When WGeSi (I4mm, No. 107) is calculated with optB86b-vdW, the electronic DOS g(EF) is 0.144 states/eV per atom.
When a (001) film of CoSi (about 9 Å thick, with Pd for the outermost Co) is calculated with GGA-PBE, the electronic DOS g(EF) is 0.356 states/eV per atom.
We ran r²SCAN on 1T-PtSe2 and found that its electronic DOS g(EF) is 0.212 states/eV per atom and its average vF is 3.951 10⁵ m/s.
When CsK4 (C2/m, No. 12) is calculated with r²SCAN, the electronic DOS g(EF) is 0.834 states/eV per atom.
When a (11-20)-oriented surface of MgPb (R-3m, No. 166) (8.9-Å-thick slab) is calculated with r²SCAN, the electronic DOS g(EF) is 0.499 states/eV per atom.
We ran GGA-PBE on a (100)-oriented surface of Ni2GaAs (Pmn2_1, No. 31) (10.4-Å-thick slab) and found that its electronic DOS g(EF) is 0.492 states/eV per atom.
When TiN is calculated with GGA-PBE, the electronic DOS g(EF) is 0.408 states/eV per atom and the average vF is 7.324 10⁵ m/s.
When a (11-20)-oriented surface of GaAl7 (R-3m, No. 166) (5.5-Å-thick slab) is calculated with r2SCAN+D3(BJ)-ATM, the electronic DOS g(EF) is 0.357 states/eV per atom.